Calculated properties

Q: What does a mean-field microkinetic model on rev-vdW-DF2 (worse than guessing on published processes) give for Ru-on-Ru(0001) thermal ALD with the Ru(dmpd)2 half-cycle followed by the N2O half-cycle (doses: 10 Pa for 2 s then 100 Pa for 10 s, with 5 s purges, dmpd: 2,4-dimethylpentadienyl) (remark: this model missed its lab check; the model has no sink for the precursor's carbon, so any that stays limits growth; no sign that the precursor is stable; rests on which adsorbates are assumed to crowd each other; the precursor may go on decomposing, so the real window may end far lower; the film may be impure)?
A: The ALD window upper limit (scan range 50–400 °C) is 400 °C.